Simulation summary

According to LDA, ZnSiAsP (No. 24) has an enthalpy of mixing ΔH$_{mix}$ from the I$\bar{4}$2d end members ZnSiP$_{2}$ and ZnSiAs$_{2}$ of 7.593 meV per atom.
At the PBEsol+DMFT level, LaFeGe3 (I4mm) shows a maximum dynamically screened moment of a d shell in the paramagnetic state of 0.277 μB, a maximum instantaneous local moment of a d shell of 1.726 μB and a quasiparticle mass enhancement of 1.280.
At the r²SCAN level, LuAgCuZn3 (Amm2) shows an a-axis length of 4.285 Å, a unit-cell parameter b of 5.148 Å, a c of 8.899 Å, a density ρ of 9.178 g/cm3, a mean nearest-neighbour (NN) spacing of 2.618 Å and an average distance between Lu and its 18 nearest neighbours of 3.221 Å.
At the r²SCAN level, Heusler TaCo$_{2}$Al (uniaxial strain ε = -0.75% along [110]) shows a volume of 12.9 Å^3/atom.